Simulation summary

W2Ag2CuAl3 (P4mm), neutral Cu on the W site (CuW) (next to 4 Ag and 8 Al), 32-atom cell, μi = μi(pure element) | r2SCAN+SOC (remark: doubtful: it includes the strain energy of another functional's geometry) | ΔEf: -0.88 eV
YPdZn (P-62m) | PET-MAD-S 1.6 (machine-learned potential) | cell volume per atom: 19.5 Å3/atom
SnGe2SiS8 (P2) | PBEsol | cell volume per atom: 24.1 Å3/atom
HfNbSn (I4/mmm), (100) face, film thickness 8.0 Å | PBEsol | DOS near EF (about ±0.2 eV): 1.227 states/eV per atom
LaGa3 (C2/m), (001) surface, 13.9 Å film | HSE06 | DOS near EF (about ±0.2 eV): 0.267 states/eV per atom
ZrGaAl2 (I4/mmm), neutral Al vacancy (VAl), supercell of 36 atoms | r2SCAN | DOS near EF (about ±0.4 eV): 0.362 states/eV per atom
LaCoPb2Si (Fmm2) | PBEsol | bulk modulus B: 81 GPa
Pd4NiIn5 (P4/mmm) | HISS | DOS near EF (about ±0.2 eV): 0.246 states/eV per atom
Ba3ZrTi2O9 (Amm2), S substituting for O (next to 1 Ti), 1 in 18 | r2SCAN | ΔE_sub: 3.50 eV
ordered Hf0.2Zr0.6Ti0.2N (I4mm) | r2SCAN+SOC | ΔEf: -1.90 eV per atom
Fr2Se3 (Cmc21), (110) surface, 13.0 Å film | PBEsol | theoretical energy band gap: 0.97 eV
PdNiF6 (R-3), Cu substitutional on Ni (CuNi), 1 out of 4 | PBEsol | ΔE_sub: 0.79 eV
TiCu2Ni3 (Imm2) | r2SCAN | ΔEf: -0.12 eV per atom
CdCN2 (R-3m), (10-10) surface, 5.1 Å film | PET-MAD-S 1.6 (machine-learned potential) | surface energy γ: 1.10 J/m²
Cu5Sb (C2/m), As substitutional on Sb (AsSb), 1 out of 6 | PBEsol | ΔE_sub: -0.17 eV
In2Au2Sn (P-3m1), Ga substitutional on Au (GaAu), 1 out of 12 | r2SCAN | unit cell dimension a: 4.484 Å | lattice parameter c: 6.848 Å | ⟨d⟩ from the doped site to its 7 NNs: 2.903 Å | per-atom volume change ΔV/V0: 0.229 %
K2TiF5 (Immm), (100) surface, 8.0 Å film | r2SCAN | ionisation energy: 2.11 eV
ordered CdS0.4Se0.2Te0.4 (Cm) | MACE-MPA-0 (machine-learned potential) | lowest optical phonon frequency at Γ (imaginary shown as negative): 35.41 cm^-1
Ta5Nb4Pt (P4/mmm), (101) face, film thickness 9.6 Å | r2SCAN | DOS near EF (about ±0.2 eV): 0.921 states/eV per atom
ordered AlP0.25As0.75 (P3m1) | PBEsol | electron effective mass: 0.35 mₑ
FeCoAl2 (Fm-3m), (110) surface, 8.0 Å film | SevenNet-0 (machine-learned potential) | surface energy γ: 1.94 J/m²
LiBa2RuO6 (Fm-3m), (110) face, film thickness 11.3 Å | r2SCAN | DOS near EF (about ±0.2 eV): 0.396 states/eV per atom | spin polarization around the Fermi energy: 98.44 % | maximum local spin moment: 0.787 μ_B
Ba2BiTaO6 (R-3), Re substituting for Ta, 1 in 4 | r2SCAN+rVV10 | ΔE_sub: 5.86 eV
WAlO4 (Cmmm), Lu substituting for W, 1 in 4 | HISS (remark: doubtful: the average over energy may be far from the value at the Fermi level itself, and can even change the other way) | DOS near EF (about ±0.4 eV): 0.116 states/eV per atom
TaNiSi (Pnma) | PBEsol | DOS near EF (about ±0.4 eV): 0.563 states/eV per atom
MgRh2 (Fd-3m), Ba substitutional on Mg (BaMg), 1 out of 8 | PET-OMat-S (machine-learned potential) | ΔE_sub: 1.38 eV
TiRh5As (P4/mmm), neutral As vacancy (VAs), 28-atom cell, μi = μi(pure element) | r2SCAN | ΔEf: 4.04 eV
WCo2Ni (I-4m2), neutral Co on the W site (CoW), 36-atom cell, μi = μi(pure element) | PET-OMat-S (machine-learned potential) | ΔEf: 0.67 eV
ordered Sn0.75Ge0.25O2 (Immm), neutral Ge on the Sn site (GeSn) (site 1 of 2), supercell of 24 atoms | r2SCAN | average outward displacement of the defect's nearest neighbors: -0.098 Å | largest displacement of a host atom: 0.110 Å
Ni2AuAgSn4 (C2/m) | BEEF-vdW | DOS near EF (about ±0.2 eV): 0.442 states/eV per atom
Zr2Ti3Si4 (P2_1/c), In substitutional on Si (InSi) (next to 1 Si, 5 Ti and 3 Zr), 1 out of 16 | r2SCAN+SOC (remark: doubtful: it includes the strain energy of another functional's geometry) | ΔE_sub: 2.38 eV
Y2V2O7 (C2/m) | HISS (remark: doubtful: the run may have ended in a false, metastable or unconverged electronic or spin state) | theoretical energy band gap: 1.30 eV